Computed values

DFT (PBEsol) run on cubic Pa2Ir6B (space group Fm-3m) finished: modulus of rigidity = 74 GPa, tensile modulus = 205 GPa
r2SCAN meta-GGA run on rhombohedral MgZrO3 (magnesium zirconate) (space group R3c) finished: modulus of rigidity = 89 GPa, tensile modulus = 226 GPa